Relaxed structures from a DFT study of these cases:
- an O vacancy with added F near the interface of Al2O3 on Ga-terminated GaAs(001)
- an O vacancy near the interface of Al2O3 on Ga-terminated GaAs(001)

They can include metastable forms and reference structures, such as a clean host or a free molecule. Learned potentials proposed many of the starting structures, and made any amorphous part.

A periodic cell (Al56As48Ga56H2O94), relaxed in r2SCAN:
256
Lattice="11.3358 0 0 0 11.3358 0 -0.0466 0.1965 31.2178" pbc="T T T"
O 1.783 4.125 0.211
Ga 8.671 8.682 0.192
Ga 2.598 8.794 0.247
Ga 8.151 2.745 0.289
Ga 5.768 5.534 0.324
Ga 0.15 11.245 0.309
Ga 5.263 0.467 0.487
Ga 2.882 2.926 0.963
As 9.817 4.298 1.396
As 1.264 7.152 1.477
As 7.059 7.283 1.488
As 4.103 10.069 1.71
As 9.906 10.079 1.734
As 1.348 1.362 1.891
As 6.955 1.462 1.884
As 4.37 4.465 1.96
Ga 8.478 5.778 2.919
Ga 11.249 2.998 2.992
Ga 2.715 5.88 3.048
Ga 5.631 8.648 3.01
Ga 11.324 8.57 3.046
Ga 8.478 0.081 3.197
Ga 2.804 0.059 3.288
Ga 5.726 3.007 3.327
As 1.355 4.393 4.449
As 9.877 7.177 4.437
As 9.875 1.61 4.502
As 4.19 7.275 4.463
As 7.029 10.008 4.527
As 4.228 1.56 4.599
As 7.16 4.481 4.561
As 1.346 9.975 4.574
Ga 11.305 0.167 5.909
Ga 2.79 3.016 5.931
Ga 11.315 5.821 5.895
Ga 5.639 5.873 5.893
Ga 8.492 8.609 5.903
Ga 5.671 0.155 5.97
Ga 8.525 3.027 5.969
Ga 2.826 8.65 5.97
As 1.394 1.582 7.336
As 4.243 4.442 7.314
As 1.399 7.233 7.347
As 7.061 7.256 7.344
As 9.896 10.08 7.311
As 7.089 1.609 7.35
As 9.934 4.439 7.365
As 4.234 10.097 7.359
Ga 8.523 0.194 8.743
Ga 2.836 0.196 8.772
Ga 0.012 3.02 8.758
Ga 5.672 3.047 8.757
Ga 2.853 5.855 8.756
Ga 8.506 5.863 8.762
Ga 0.003 8.701 8.752
Ga 5.67 8.706 8.756
As 1.429 4.446 10.145
As 7.098 10.133 10.139
As 4.261 1.632 10.169
As 9.941 1.611 10.169
As 7.1 4.467 10.187
As 4.258 7.303 10.164
As 9.916 7.298 10.171
As 1.427 10.114 10.19
Ga 0.036 0.231 11.609
Ga 5.716 0.224 11.564
Ga 2.838 3.057 11.571
Ga 8.552 3.057 11.585
Ga 0.053 5.899 11.556
Ga 5.716 5.949 11.59
Ga 2.845 8.693 11.622
Ga 8.498 8.741 11.576
As 4.22 4.562 12.909
As 7.136 1.645 12.982
As 1.455 1.658 13.026
As 10.005 4.488 12.978
As 1.423 7.273 13.044
As 4.321 10.131 12.966
As 9.939 10.13 12.983
As 7.109 7.384 13.05
Ga 5.647 3.15 14.221
Ga 2.934 0.211 14.363
Ga 8.569 0.22 14.405
Ga 8.645 5.977 14.355
Ga 11.313 8.711 14.43
Ga 0.126 3.173 14.464
Ga 2.885 5.886 14.497
Ga 5.651 8.781 14.534
As 7.065 4.609 15.548
As 4.311 1.756 15.66
As 1.518 10.076 15.732
As 10.005 1.697 15.799
As 4.149 7.411 15.943
As 7.168 10.236 15.902
As 1.542 4.471 16.015
As 10.028 7.258 15.973
Ga 8.319 3.083 16.855
Ga 0.369 0.428 16.98
Ga 5.902 0.641 17.069
Ga 5.841 6.088 17.051
Ga 8.409 8.583 17.23
Ga 2.912 2.825 17.373
Ga 0.554 6.281 17.469
Ga 2.252 8.375 17.49
O 6.899 7.591 17.7
O 7.146 1.887 17.783
O 1.799 1.309 17.948
O 4.752 0.309 18.437
H 5.629 5.395 18.413
O 8.737 3.835 18.459
O 3.71 3.71 18.714
O 0.19 10.786 18.665
O 0.024 5.198 18.945
O 9.016 9.005 18.96
O 2.678 9.756 18.953
Al 1.852 11.342 19.187
O 4.483 7.684 19.259
Al 6.264 7.794 19.324
Al 7.588 2.438 19.433
Al 10.051 3.937 19.644
Al 10.516 9.698 19.582
Al 4.185 9.468 19.897
Al 5.142 0.881 19.995
O 6.073 9.447 20.005
O 9.219 2.173 20.119
O 6.468 3.671 20.143
O 6.877 0.769 20.261
O 0.305 3.231 20.342
Al 4.461 3.9 20.292
Al 1.249 4.859 20.295
O 1.971 6.653 20.34
O 7.488 6.866 20.267
O 10.843 8.146 20.4
Al 3.693 6.881 20.733
Al 8.997 7.76 20.73
O 1.783 0.803 20.842
Al 7.206 5.164 20.831
O 4.389 2.186 20.945
O 9.052 4.826 20.9
O 4.149 11.032 20.901
O 5.008 5.643 20.99
O 10.339 10.737 21.016
O 2.768 4.315 21.118
Al 7.045 10.486 21.088
Al 9.67 1.01 21.244
Al 0.603 7.144 21.378
O 3.832 8.544 21.43
O 8.273 9.189 21.528
Al 0.884 2.165 21.569
O 0.223 5.414 21.687
Al 3.316 1.056 21.815
O 8.464 0.283 22.289
O 9.649 7.078 22.327
O 10.742 1.68 22.5
Al 9.899 5.24 22.451
Al 9.411 10.076 22.503
O 6.911 5.149 22.603
Al 4.899 9.193 22.663
O 6.177 10.471 22.699
O 2.101 2.538 22.813
Al 2.881 4.441 22.904
O 3.372 6.376 22.858
Al 5.286 5.977 23.007
O 0.973 7.718 23.03
O 6.009 7.801 22.996
O 6.575 1.984 23.305
O 8.999 3.688 23.34
O 3.869 0.576 23.445
O 4.57 4.219 23.418
Al 7.209 3.67 23.519
O 10.629 9.587 23.644
Al 7.439 0.301 23.739
Al 2.583 7.662 23.813
Al 9.814 2.265 23.948
Al 10.646 7.46 23.893
O 3.611 9.205 23.905
O 10.64 5.672 24.092
Al 7.203 8.483 24.128
Al 5.189 1.438 24.239
O 8.23 9.975 24.207
O 1.412 0.591 24.364
O 2.016 4.309 24.511
Al 1.509 2.472 24.602
Al 2.953 10.772 24.611
Al 0.315 10.614 24.687
O 8.688 1.224 24.825
O 8.7 7.647 24.788
O 11.103 2.92 24.936
O 5.217 6.177 24.863
O 6.351 0.336 25.21
O 6.699 4.063 25.151
Al 4.895 4.358 25.209
O 1.649 9.681 25.298
O 4.531 2.544 25.396
Al 10.765 4.622 25.448
O 2.215 7.038 25.495
Al 9.463 9.264 25.489
O 6.118 8.823 25.583
O 10.959 8.021 25.658
O 10.427 10.735 25.919
Al 2.181 5.298 26.014
O 3.954 11.33 25.991
Al 5.722 7.165 26.211
Al 1.269 8.311 26.337
Al 7.744 1.062 26.439
O 1.976 2.24 26.396
O 9.296 5.013 26.372
Al 5.61 10.381 26.386
Al 3.658 1.685 26.615
O 3.76 4.759 26.558
Al 8.845 6.986 26.558
Al 7.479 4.449 26.696
O 0.566 5.059 26.743
O 7.207 6.367 26.758
O 7.878 2.69 27.044
O 8.787 8.832 27.086
O 4.549 7.123 27.513
Al 10.46 11.017 27.644
O 6.634 11.391 27.605
Al 0.812 2.218 27.793
O 9.002 0.622 27.871
O 6.011 4.393 27.858
O 2.051 8.849 27.86
O 4.793 9.723 27.856
O 0.653 0.466 28.031
O 10.613 3.062 28.015
O 9.812 6.817 28.045
Al 10.303 5.073 28.145
O 4.333 1.627 28.215
Al 4.481 5.426 28.206
Al 3.736 8.402 28.43
Al 8.95 2.576 28.464
O 10.965 9.596 28.52
O 8.59 4.416 28.812
Al 9.585 8.476 28.783
Al 4.792 11.232 28.755
Al 1.398 10.264 28.925
O 2.947 5.337 28.967
O 1.822 2.77 29.13
Al 7.644 11.398 29.245
Al 6.909 4.796 29.324
O 2.996 11.233 29.27
Al 3.117 1.663 29.535
O 0.054 5.291 29.579
Al 1.677 4.535 29.747
O 5.625 5.981 29.712
O 8.391 9.787 29.719
O 8.223 1.798 29.92
O 3.582 8.41 30.122
O 5.966 11.395 30.076
H 10.795 0.925 30.37
O 9.772 7.693 30.493
O 1.173 10.098 30.709
O 3.937 1.958 31.04
O 6.884 4.233 30.978
Ga 10.858 6.232 31.149

A periodic cell (Al56As48Ga56H2O94, charge +1, net moment 1 μB), relaxed in r2SCAN:
256
Lattice="11.3358 0 0 0 11.3358 0 -0.0466 0.1965 31.2178" pbc="T T T"
O 1.905 4.193 0.191
Ga 8.717 8.688 0.151
Ga 8.218 2.76 0.292
Ga 5.831 5.52 0.339
Ga 2.651 8.822 0.252
Ga 0.186 11.263 0.298
Ga 5.331 0.488 0.516
Ga 2.934 2.951 0.969
As 9.858 4.329 1.394
As 1.301 7.181 1.472
As 7.093 7.304 1.469
As 4.136 10.101 1.719
As 9.926 10.096 1.709
As 1.373 1.396 1.87
As 7.003 1.502 1.897
As 4.415 4.483 1.977
Ga 8.496 5.8 2.914
Ga 11.267 3.015 2.988
Ga 2.734 5.895 3.038
Ga 0.001 8.591 3.032
Ga 5.651 8.659 2.999
Ga 8.499 0.087 3.189
Ga 2.811 0.087 3.281
Ga 5.749 3.022 3.349
As 1.36 4.415 4.439
As 9.879 7.205 4.429
As 4.194 7.297 4.449
As 9.879 1.628 4.489
As 7.031 10.026 4.518
As 4.225 1.583 4.603
As 7.17 4.511 4.568
As 1.342 10.004 4.563
Ga 11.286 0.184 5.9
Ga 2.77 3.033 5.929
Ga 11.301 5.832 5.878
Ga 5.621 5.891 5.886
Ga 8.476 8.623 5.898
Ga 2.815 8.664 5.947
Ga 5.656 0.16 5.961
Ga 8.517 3.033 5.959
As 1.354 1.605 7.331
As 7.062 1.623 7.338
As 4.207 4.471 7.309
As 1.379 7.249 7.323
As 7.026 7.277 7.342
As 9.862 10.107 7.305
As 9.908 4.456 7.352
As 4.207 10.108 7.35
Ga 2.78 0.196 8.742
Ga 8.472 0.206 8.744
Ga 5.625 3.057 8.726
Ga 8.45 5.856 8.738
Ga 11.303 8.705 8.71
Ga 11.292 3.032 8.757
Ga 2.805 5.875 8.755
Ga 5.625 8.717 8.76
As 4.195 1.641 10.123
As 1.365 4.468 10.145
As 9.865 7.306 10.115
As 9.859 1.642 10.178
As 7.027 4.471 10.176
As 4.196 7.327 10.183
As 1.36 10.118 10.165
As 7.042 10.148 10.156
Ga 5.623 0.256 11.538
Ga 2.773 3.049 11.528
Ga 11.281 5.908 11.53
Ga 8.468 8.724 11.536
Ga 11.269 0.202 11.565
Ga 8.434 3.057 11.602
Ga 5.632 5.938 11.582
Ga 2.757 8.719 11.626
As 4.128 4.535 12.906
As 1.365 1.636 12.954
As 6.984 1.656 13.02
As 9.866 4.535 12.966
As 1.281 7.306 13.036
As 7.086 7.355 13.013
As 9.863 10.105 12.982
As 4.223 10.192 12.974
Ga 8.399 0.128 14.345
Ga 11.291 3.099 14.311
Ga 5.534 3.193 14.305
Ga 2.84 0.3 14.377
Ga 2.657 5.831 14.396
Ga 5.664 8.815 14.387
Ga 8.536 5.979 14.454
Ga 11.149 8.635 14.523
As 9.798 1.653 15.619
As 4.181 7.31 15.639
As 6.963 4.603 15.695
As 1.402 10.152 15.746
As 4.134 1.873 15.79
As 1.239 4.429 15.927
As 7.041 10.178 15.966
As 9.828 7.201 16.212
Ga 0.107 0.481 16.908
Ga 8.176 2.931 16.909
Ga 3.005 8.87 16.995
Ga 5.711 0.593 17.056
Ga 5.627 6.084 17.129
Ga 2.476 2.888 17.369
Ga 10.684 5.089 17.43
Ga 8.112 8.487 17.479
O 6.932 1.888 17.932
O 1.396 1.473 17.975
O 9.272 3.852 18.09
O 6.535 7.509 18.073
H 4.909 5.176 18.181
O 4.533 11.442 18.352
O 10.732 11.273 18.522
O 3.436 8.677 18.685
O 2.873 3.773 19.04
O 0.073 4.577 19.142
O 8.954 8.993 19.099
Al 0.857 0.687 19.505
Al 10.72 9.814 19.524
Al 7.061 2.085 19.687
Al 9.967 3.494 19.683
O 1.295 10.231 19.696
Al 6.146 7.545 19.817
Al 4.847 0.388 19.974
Al 4.362 3.696 20.148
O 6.271 3.715 20.118
Al 1.555 4.651 20.121
Al 2.863 9.546 20.059
O 11.059 2.075 20.217
O 8.688 2.161 20.2
O 10.914 8.203 20.243
O 6.57 0.458 20.316
O 7.703 6.733 20.323
O 5.045 6.33 20.476
O 1.734 6.395 20.512
Al 9.122 7.807 20.583
O 5.941 9.143 20.572
O 4.342 1.982 20.711
Al 7.393 5.055 20.843
O 9.137 4.565 20.903
O 1.755 1.155 21.012
O 10.369 10.781 21.01
Al 9.727 1.107 21.144
Al 3.434 6.574 21.123
O 3.833 10.789 21.077
Al 7.141 10.323 21.232
O 3.228 4.56 21.279
O 3.357 8.352 21.298
Al 0.486 7.276 21.386
O 0.451 4.166 21.684
O 8.419 9.025 21.72
Al 0.734 2.387 21.796
Al 3.244 1.187 21.922
O 10.167 6.754 22.017
Al 4.798 9.203 22.15
O 8.43 0.239 22.175
Al 10.166 4.917 22.39
O 6.868 5.125 22.53
Al 9.538 10.142 22.494
O 10.679 1.619 22.663
O 6.265 10.317 22.846
O 2.283 2.633 22.907
O 5.903 7.807 22.938
O 3.505 6.387 22.97
O 1.052 7.641 23.026
Al 3.048 4.391 23.094
O 6.678 2.03 23.299
Al 5.426 6.084 23.267
O 4.041 0.686 23.425
O 9.079 3.698 23.387
Al 7.289 3.715 23.548
O 4.729 4.279 23.593
O 3.688 9.296 23.639
O 10.77 9.635 23.603
Al 7.577 0.376 23.757
Al 2.663 7.789 23.825
Al 10.748 7.323 23.936
Al 6.98 8.887 23.879
O 10.88 5.534 23.992
Al 9.883 2.291 24.076
O 8.353 10.052 24.209
O 1.589 0.612 24.331
Al 5.32 1.501 24.298
Al 3.131 10.793 24.517
O 2.115 4.337 24.63
O 9.001 7.641 24.63
Al 0.48 10.63 24.632
Al 1.647 2.481 24.69
O 8.767 1.244 24.874
O 11.234 2.905 25
O 5.386 6.219 25.024
O 6.467 0.39 25.22
O 6.884 4.129 25.183
O 1.824 9.641 25.178
Al 5.093 4.387 25.396
Al 9.598 9.286 25.365
O 4.705 2.575 25.505
Al 10.968 4.625 25.463
O 2.389 7.084 25.502
O 6.196 8.923 25.548
O 11.142 7.982 25.644
O 10.606 10.74 25.873
O 4.067 11.346 25.951
Al 2.321 5.37 26.1
O 9.481 5.05 26.324
Al 5.95 7.279 26.28
Al 1.414 8.348 26.326
O 2.1 2.226 26.441
Al 5.706 10.449 26.406
Al 7.837 1.089 26.479
Al 9.067 7.05 26.46
O 3.869 4.79 26.631
Al 3.776 1.673 26.653
Al 7.685 4.527 26.735
O 0.698 5.111 26.789
O 7.433 6.455 26.755
O 7.991 2.729 27.047
O 8.941 8.874 26.983
O 4.722 7.204 27.541
Al 10.561 11.022 27.599
O 6.739 11.432 27.62
Al 0.911 2.24 27.828
O 6.123 4.499 27.795
O 2.164 8.916 27.839
O 9.117 0.647 27.853
O 4.888 9.779 27.868
O 0.737 0.492 28.041
O 10.72 3.103 28.023
O 9.962 6.868 27.999
Al 10.431 5.132 28.124
Al 4.569 5.515 28.228
O 4.437 1.628 28.253
Al 3.835 8.45 28.436
Al 9.06 2.607 28.461
O 11.061 9.62 28.507
O 8.662 4.48 28.732
Al 9.681 8.502 28.74
Al 4.864 11.243 28.822
O 2.979 5.49 28.912
Al 1.473 10.296 28.936
O 1.939 2.833 29.13
Al 7.737 11.425 29.248
Al 6.987 4.833 29.302
O 3.066 11.268 29.302
Al 3.202 1.698 29.559
O 0.127 5.32 29.591
Al 1.774 4.615 29.732
O 5.668 5.971 29.726
O 8.466 9.796 29.67
O 8.315 1.831 29.909
O 3.657 8.474 30.124
O 6.064 11.409 30.11
H 10.846 0.939 30.349
O 9.82 7.703 30.458
O 1.226 10.121 30.713
O 6.971 4.251 30.947
O 4.015 1.987 31.063
Ga 10.91 6.263 31.146

A periodic cell (Al56As48Ga56H2O94), relaxed in r2SCAN:
256
Lattice="11.3358 0 0 0 11.3358 0 -0.0466 0.1965 31.2178" pbc="T T T"
O 1.859 4.155 0.215
Ga 8.727 8.686 0.153
Ga 8.22 2.76 0.29
Ga 5.843 5.535 0.324
Ga 2.659 8.82 0.253
Ga 0.199 11.262 0.297
Ga 5.335 0.491 0.518
Ga 2.936 2.943 0.974
As 9.863 4.33 1.392
As 1.305 7.184 1.474
As 7.102 7.308 1.472
As 4.142 10.103 1.721
As 9.933 10.1 1.708
As 1.38 1.388 1.88
As 7.006 1.508 1.9
As 4.418 4.494 1.956
Ga 8.505 5.805 2.912
Ga 11.277 3.021 2.982
Ga 2.744 5.9 3.034
Ga 0.007 8.598 3.034
Ga 5.662 8.665 2.998
Ga 8.508 0.096 3.188
Ga 2.821 0.087 3.288
Ga 5.751 3.038 3.339
As 1.368 4.423 4.435
As 9.885 7.213 4.429
As 4.203 7.305 4.445
As 9.888 1.639 4.485
As 7.04 10.035 4.515
As 4.232 1.596 4.599
As 7.175 4.522 4.563
As 1.349 10.009 4.566
Ga 11.296 0.198 5.9
Ga 2.779 3.046 5.929
Ga 11.312 5.844 5.877
Ga 5.63 5.906 5.886
Ga 8.484 8.636 5.9
Ga 2.826 8.673 5.948
Ga 5.666 0.175 5.957
Ga 8.526 3.047 5.954
As 1.361 1.621 7.33
As 7.071 1.64 7.328
As 4.216 4.488 7.304
As 9.918 4.469 7.347
As 1.386 7.264 7.318
As 7.033 7.293 7.342
As 4.216 10.124 7.344
As 9.871 10.123 7.3
Ga 2.794 0.215 8.742
Ga 8.482 0.229 8.739
Ga 5.641 3.078 8.722
Ga 8.467 5.877 8.737
Ga 11.314 8.726 8.709
Ga 11.302 3.051 8.762
Ga 2.811 5.893 8.752
Ga 5.632 8.739 8.764
As 4.209 1.666 10.112
As 1.373 4.493 10.141
As 9.878 7.332 10.11
As 7.051 10.178 10.147
As 9.863 1.663 10.176
As 7.05 4.486 10.164
As 4.195 7.349 10.174
As 1.369 10.143 10.158
Ga 5.64 0.293 11.538
Ga 2.787 3.072 11.521
Ga 11.289 5.934 11.537
Ga 8.48 8.758 11.531
Ga 11.286 0.238 11.566
Ga 8.455 3.089 11.622
Ga 5.653 5.96 11.557
Ga 2.761 8.745 11.628
As 1.367 1.679 12.945
As 4.168 4.55 12.872
As 6.997 1.688 13.027
As 9.886 4.567 12.979
As 1.29 7.336 13.032
As 7.088 7.382 12.974
As 4.231 10.228 12.952
As 9.868 10.155 12.973
Ga 5.54 3.22 14.333
Ga 8.426 0.189 14.381
Ga 2.845 0.34 14.355
Ga 0.02 3.179 14.351
Ga 2.718 5.848 14.356
Ga 8.555 6.051 14.442
Ga 5.691 8.857 14.351
Ga 11.145 8.701 14.501
As 9.818 1.744 15.644
As 4.211 7.358 15.585
As 6.985 4.658 15.675
As 1.397 10.198 15.716
As 4.127 1.871 15.79
As 1.341 4.54 15.906
As 7.03 10.208 15.941
As 9.869 7.315 16.109
Ga 0.088 0.504 16.907
Ga 8.181 3.017 16.939
Ga 2.982 8.869 16.949
Ga 5.676 0.57 17.074
Ga 5.635 6.13 17.096
Ga 10.511 4.898 17.209
Ga 2.456 2.912 17.349
Ga 8.141 8.528 17.422
O 6.872 1.812 17.851
O 1.369 1.497 17.965
O 6.562 7.547 18.029
H 4.871 5.241 18.119
O 4.498 11.395 18.37
O 10.717 11.258 18.509
O 3.403 8.654 18.634
O 8.537 3.466 18.673
O 2.83 3.772 19.033
O 11.266 4.434 19.081
O 8.971 8.982 19.059
Al 0.833 0.692 19.494
Al 10.721 9.8 19.516
Al 7.289 2.264 19.551
O 1.295 10.237 19.671
Al 9.87 3.464 19.835
Al 6.146 7.562 19.778
Al 4.934 0.43 19.958
Al 1.437 4.618 20.039
Al 2.881 9.57 20.002
Al 4.35 3.676 20.147
O 6.217 3.752 20.103
O 10.995 2 20.244
O 10.905 8.183 20.233
O 6.658 0.478 20.251
O 7.686 6.734 20.287
O 5.023 6.371 20.429
O 1.684 6.346 20.486
Al 9.107 7.794 20.545
O 5.937 9.153 20.55
O 4.33 1.974 20.709
O 8.613 2.202 20.692
Al 7.373 5.052 20.812
O 1.749 1.147 20.995
O 9.134 4.661 20.98
O 10.373 10.726 21.033
Al 3.407 6.551 21.077
O 3.872 10.792 21.052
O 3.318 8.349 21.249
Al 7.144 10.351 21.207
Al 9.735 1.047 21.263
O 3.238 4.56 21.268
Al 0.486 7.278 21.388
O 0.411 4.131 21.658
O 8.391 8.994 21.684
Al 0.724 2.36 21.798
Al 3.251 1.157 21.888
O 10.191 6.781 22.072
Al 4.766 9.218 22.085
O 8.456 0.147 22.249
Al 10.165 4.937 22.432
O 6.851 5.119 22.517
Al 9.527 10.048 22.494
O 10.724 1.572 22.736
O 6.238 10.33 22.828
O 2.266 2.617 22.899
O 3.509 6.382 22.939
O 5.864 7.811 22.921
O 1.076 7.644 23.023
Al 3.045 4.365 23.06
Al 5.414 6.076 23.237
O 6.7 2.008 23.321
O 4.028 0.688 23.423
O 9.099 3.7 23.444
Al 7.3 3.702 23.521
O 4.717 4.259 23.583
O 3.674 9.304 23.604
O 10.747 9.587 23.636
Al 7.584 0.345 23.782
Al 2.687 7.778 23.795
Al 6.873 8.923 23.869
O 10.929 5.52 24.015
Al 10.785 7.314 23.956
Al 9.888 2.274 24.109
O 8.305 9.977 24.249
O 1.581 0.596 24.342
Al 5.323 1.494 24.283
Al 3.125 10.791 24.506
O 2.128 4.317 24.616
Al 0.472 10.608 24.641
Al 1.646 2.463 24.679
O 9.063 7.574 24.68
O 8.773 1.211 24.901
O 11.239 2.887 25.04
O 5.38 6.206 25.003
O 6.458 0.372 25.234
O 6.876 4.112 25.168
O 1.837 9.647 25.191
Al 5.081 4.374 25.368
Al 9.591 9.244 25.373
O 4.71 2.56 25.503
Al 10.974 4.607 25.481
O 2.424 7.078 25.485
O 6.141 8.909 25.552
O 11.188 7.974 25.671
O 10.592 10.715 25.88
O 4.059 11.329 25.957
Al 2.332 5.359 26.064
O 9.484 5.023 26.348
Al 5.936 7.256 26.269
Al 1.454 8.339 26.319
O 2.109 2.216 26.439
Al 5.69 10.441 26.412
Al 7.832 1.078 26.489
Al 9.065 7.015 26.471
Al 3.78 1.659 26.647
O 3.876 4.788 26.633
Al 7.672 4.505 26.712
O 0.723 5.099 26.794
O 7.421 6.431 26.751
O 8.941 8.847 27.004
O 7.996 2.719 27.059
O 4.718 7.186 27.545
Al 10.559 11.005 27.6
O 6.731 11.426 27.635
Al 0.917 2.226 27.817
O 6.141 4.476 27.816
O 9.115 0.632 27.868
O 2.178 8.901 27.851
O 4.896 9.768 27.886
O 0.739 0.478 28.037
O 10.73 3.089 28.033
O 9.958 6.843 28.015
Al 10.438 5.111 28.137
Al 4.596 5.493 28.233
O 4.44 1.621 28.251
Al 3.849 8.438 28.448
Al 9.069 2.598 28.471
O 11.063 9.612 28.524
Al 9.687 8.485 28.737
O 8.695 4.458 28.777
Al 4.88 11.243 28.822
Al 1.478 10.287 28.932
O 3.056 5.419 29.001
O 1.934 2.81 29.136
Al 7.02 4.837 29.307
O 3.076 11.257 29.305
Al 7.744 11.417 29.255
Al 3.206 1.687 29.556
O 0.153 5.321 29.591
O 5.729 6.007 29.715
O 8.467 9.788 29.681
Al 1.785 4.584 29.752
O 8.323 1.82 29.921
O 3.668 8.45 30.139
O 6.07 11.409 30.12
H 10.862 0.944 30.352
O 9.829 7.697 30.465
O 1.237 10.118 30.715
O 6.965 4.245 30.951
O 4.014 1.983 31.063
Ga 10.923 6.257 31.143
